InTeS (Cmcm), at 4.5 GPa
functional: r2SCAN meta-GGA
remark: without LO-TO splitting
highest-frequency Γ mode without LO–TO splitting: 264 cm^-1